First-principles data

germanium monoselenide [Pmn2$_{1}$, #31], start: r²SCAN, carriers: electrons by G₀W₀@r²SCAN => G0W0 electron effective mass along the lightest direction 0.19 m_e, G0W0 electron effective mass along the heaviest direction 0.37 m_e, assured electron DOS mass m$_{de}$ from one-shot GW 0.30 m_e, electron complexity factor (G0W0) 1.5, assured n-type complexity factor calculated with G0W0 1.3